Calculated properties

- Ca2MgNSb (P4/mmm): DFT (PBEsol) shear modulus (VRH average) 55.85 GPa, isotropic Young's modulus in the Voigt–Reuss–Hill (VRH) scheme 131.4 GPa, C$_{11}$ 140.6 GPa, C$_{12}$ 17.09 GPa, C$_{13}$ 39.43 GPa, C$_{33}$ 136.5 GPa
- rhombohedral MgSc$_{2}$HfO$_{6}$ (No. 146): SevenNet-0 (machine-learned potential) shear modulus (VRH average) 72.16 GPa, isotropic Young's modulus in the Voigt–Reuss–Hill (VRH) scheme 187.7 GPa, C$_{11}$ 269.6 GPa, C$_{12}$ 126.1 GPa, C$_{13}$ 100.5 GPa, C$_{33}$ 228.0 GPa
- tetragonal TiRuNiAl (No. 99): PET-OMAD-S (machine-learned potential) shear modulus (VRH average) 91.84 GPa, isotropic Young's modulus in the Voigt–Reuss–Hill (VRH) scheme 235.8 GPa, C$_{11}$ 299.3 GPa, C$_{12}$ 134.5 GPa, C$_{13}$ 109.3 GPa, C$_{33}$ 330.6 GPa
- tetragonal Ti$_{4}$AuZn (No. 123): PET-OMat-S (machine-learned potential) shear modulus (VRH average) 53.24 GPa, isotropic Young's modulus in the Voigt–Reuss–Hill (VRH) scheme 138.3 GPa, C$_{11}$ 178.1 GPa, C$_{12}$ 62.50 GPa, C$_{13}$ 99.23 GPa, C$_{33}$ 150.8 GPa
- tetragonal PdS (No. 131): DFT (r2SCAN) shear modulus (VRH average) 21.57 GPa, isotropic Young's modulus in the Voigt–Reuss–Hill (VRH) scheme 60.78 GPa, C$_{11}$ 159.3 GPa, C$_{12}$ 47.73 GPa, C$_{13}$ 102.3 GPa, C$_{33}$ 246.4 GPa
- Na2ThBrCl5 (Cm): rVV10 shear modulus (VRH average) 6.43 GPa, isotropic Young's modulus in the Voigt–Reuss–Hill (VRH) scheme 16.66 GPa, highest zone-center phonon frequency of the computed cell 273.8 1/cm, mixing enthalpy with respect to P$\bar{3}$1m Na$_{2}$ThBr$_{6}$ and P$\bar{3}$1m Na$_{2}$ThCl$_{6}$ 1.517 meV atom⁻¹, polycrystalline Poisson's ratio ν (Hill average) 0.297
- monoclinic BaBi$_{2}$S$_{2}$O$_{4}$ (No. 5): SevenNet-0 (machine-learned potential) shear modulus (VRH average) 19.88 GPa, isotropic Young's modulus in the Voigt–Reuss–Hill (VRH) scheme 52.53 GPa, highest zone-center phonon frequency of the computed cell 509.6 1/cm, polycrystalline Poisson's ratio ν (Hill average) 0.322, polycrystalline longitudinal elastic wave velocity v$_{l}$ 3.585 km s⁻¹, speed of sound (shear waves, polycrystal) 1.839 km s⁻¹
- hexagonal SrAl$_{2}$P$_{2}$ (No. 194): PET-OMAD-S (machine-learned potential) shear modulus (VRH average) 45.04 GPa, isotropic Young's modulus in the Voigt–Reuss–Hill (VRH) scheme 109.7 GPa, C$_{11}$ 128.0 GPa, C$_{12}$ 37.73 GPa, C$_{13}$ 32.92 GPa, C$_{33}$ 120.2 GPa
- NaSr2AcTe3Se (Pm): MACE-MPA-0 (machine-learned potential) shear modulus (VRH average) 19.79 GPa, isotropic Young's modulus in the Voigt–Reuss–Hill (VRH) scheme 49.35 GPa, highest zone-center phonon frequency of the computed cell 155.3 1/cm, mixing enthalpy with respect to P2/m NaSr$_{2}$AcTe$_{4}$ and P2/m NaSr$_{2}$AcSe$_{4}$ 3.535 meV atom⁻¹, polycrystalline Poisson's ratio ν (Hill average) 0.247, polycrystalline longitudinal elastic wave velocity v$_{l}$ 3.379 km s⁻¹
- trigonal PbRu$_{2}$O$_{6}$ (No. 162): SevenNet-l3i5 (machine-learned potential) shear modulus (VRH average) 29.84 GPa, isotropic Young's modulus in the Voigt–Reuss–Hill (VRH) scheme 78.74 GPa, C$_{11}$ 168.7 GPa, C$_{12}$ 92.95 GPa, C$_{13}$ 44.64 GPa, C$_{33}$ 63.80 GPa
- triclinic CsGaBr$_{3}$ (No. 2): DFT (PBEsol) shear modulus (VRH average) 2.86 GPa, isotropic Young's modulus in the Voigt–Reuss–Hill (VRH) scheme 7.61 GPa, highest zone-center phonon frequency of the computed cell 301.4 1/cm, polycrystalline Poisson's ratio ν (Hill average) 0.330, polycrystalline longitudinal elastic wave velocity v$_{l}$ 1.720 km s⁻¹, speed of sound (shear waves, polycrystal) 0.867 km s⁻¹
- rhombohedral SrCoF$_{6}$ (No. 166): DFT (PBEsol) (remark: doubtful) shear modulus (VRH average) 24.43 GPa, isotropic Young's modulus in the Voigt–Reuss–Hill (VRH) scheme 64.93 GPa, C$_{11}$ 84.17 GPa, C$_{12}$ 50.48 GPa, C$_{13}$ 41.34 GPa, C$_{33}$ 144.9 GPa
- monoclinic ordered Sn$_{0.25}$Si$_{0.75}$O$_{2}$ (No. 12): PET-OMAD-S (machine-learned potential) shear modulus (VRH average) 167.4 GPa, isotropic Young's modulus in the Voigt–Reuss–Hill (VRH) scheme 413.3 GPa, polycrystalline Poisson's ratio ν (Hill average) 0.235, polycrystalline longitudinal elastic wave velocity v$_{l}$ 9.650 km s⁻¹, speed of sound (shear waves, polycrystal) 5.682 km s⁻¹, elastic Debye temperature θ$_{D}$ 906.9 K
- tetragonal SrPtZn$_{2}$Si (No. 107): PET-OMAD-S (machine-learned potential) shear modulus (VRH average) 33.78 GPa, isotropic Young's modulus in the Voigt–Reuss–Hill (VRH) scheme 89.24 GPa, C$_{11}$ 132.4 GPa, C$_{12}$ 37.75 GPa, C$_{13}$ 68.46 GPa, C$_{33}$ 141.9 GPa
- trigonal Ga$_{6}$N$_{2}$PAs$_{3}$ (No. 156): MACE-MPA-0 (machine-learned potential) shear modulus (VRH average) 31.14 GPa, isotropic Young's modulus in the Voigt–Reuss–Hill (VRH) scheme 82.56 GPa, C$_{11}$ 114.8 GPa, C$_{12}$ 61.36 GPa, C$_{13}$ 50.91 GPa, C$_{33}$ 158.2 GPa
- rhombohedral ScAgSSe (No. 160): PET-MAD-S 1.6 (machine-learned potential) shear modulus (VRH average) 20.91 GPa, isotropic Young's modulus in the Voigt–Reuss–Hill (VRH) scheme 56.67 GPa, C$_{11}$ 103.1 GPa, C$_{12}$ 42.46 GPa, C$_{13}$ 40.39 GPa, C$_{33}$ 137.2 GPa
- tetragonal Sc$_{6}$AgAuIn$_{4}$ (No. 139): PET-MAD-S 1.6 (machine-learned potential) shear modulus (VRH average) 30.52 GPa, isotropic Young's modulus in the Voigt–Reuss–Hill (VRH) scheme 79.96 GPa, C$_{11}$ 114.8 GPa, C$_{12}$ 27.73 GPa, C$_{13}$ 64.75 GPa, C$_{33}$ 88.64 GPa
- Ga2Al2As3Sb (Cmm2): GFN1-xTB (tight binding) shear modulus (VRH average) 23.94 GPa, isotropic Young's modulus in the Voigt–Reuss–Hill (VRH) scheme 63.41 GPa, polycrystalline Poisson's ratio ν (Hill average) 0.324, Vickers hardness (empirical model) 3.615 GPa, polycrystalline longitudinal elastic wave velocity v$_{l}$ 4.432 km s⁻¹, speed of sound (shear waves, polycrystal) 2.260 km s⁻¹
- trigonal CsRb$_{2}$Cl$_{3}$ (No. 164): N12 shear modulus (VRH average) 7.52 GPa, isotropic Young's modulus in the Voigt–Reuss–Hill (VRH) scheme 19.09 GPa, C$_{11}$ 22.53 GPa, C$_{12}$ 7.58 GPa, C$_{13}$ 10.35 GPa
- LaAgAu3In (R3m): DFT (PBEsol) shear modulus (VRH average) 29.45 GPa, isotropic Young's modulus in the Voigt–Reuss–Hill (VRH) scheme 81.12 GPa, highest zone-center phonon frequency of the computed cell 211.2 1/cm, polycrystalline Poisson's ratio ν (Hill average) 0.377, polycrystalline longitudinal elastic wave velocity v$_{l}$ 3.409 km s⁻¹, speed of sound (shear waves, polycrystal) 1.514 km s⁻¹
- tetragonal MgTiPt$_{6}$ (No. 123): EAM (force field) shear modulus (VRH average) 44.74 GPa, isotropic Young's modulus in the Voigt–Reuss–Hill (VRH) scheme 125.1 GPa, C$_{11}$ 245.9 GPa, C$_{12}$ 188.7 GPa, C$_{13}$ 182.9 GPa, C$_{33}$ 237.3 GPa
- hexagonal YCuSi (No. 189): PET-OMat-S (machine-learned potential) shear modulus (VRH average) 52.77 GPa, isotropic Young's modulus in the Voigt–Reuss–Hill (VRH) scheme 133.4 GPa, C$_{11}$ 138.8 GPa, C$_{12}$ 62.69 GPa, C$_{13}$ 70.60 GPa, C$_{33}$ 171.3 GPa
- tetragonal AgCu$_{2}$Zn$_{4}$ (No. 139): PET-OMAD-S (machine-learned potential) shear modulus (VRH average) 27.75 GPa, isotropic Young's modulus in the Voigt–Reuss–Hill (VRH) scheme 76.71 GPa, C$_{11}$ 144.1 GPa, C$_{12}$ 127.0 GPa, C$_{13}$ 59.18 GPa, C$_{33}$ 199.2 GPa
- NaAcSeTe (R3m): PET-OMat-S (machine-learned potential) shear modulus (VRH average) 13.71 GPa, isotropic Young's modulus in the Voigt–Reuss–Hill (VRH) scheme 35.06 GPa, C$_{11}$ 56.66 GPa, C$_{12}$ 20.44 GPa, C$_{13}$ 15.61 GPa, C$_{33}$ 31.90 GPa